Computed values

According to rVV10, an ultrathin sheet of rhombohedral ordered Hf0.75Ti0.25Te2 (R-3m) (2 layers) (remark: doubtful) has a density of states N(E) averaged over approximately E_F ± 0.2 eV of 0.283 states/eV per atom. According to r²SCAN+D3(BJ)-ATM, a neutral missing silver atom (next to 6 Ag and 6 Cu) in rhombohedral Cu2Ag7 (R-3) (36-atom cell, Cu-rich) has a defect formation enthalpy ΔH_f of 1.10 eV. At the HSEsol level, monoclinic BiSn3In3Cu4Sb (Pm) shows a density of states N(E) averaged over approximately E_F ± 0.4 eV of 0.315 states/eV per atom. At the r²SCAN level, a tetragonal Zn2Rh2Ba(100) slab (I4/mmm) (6.7 Å film) shows an E_surf of 1.11 J/m2.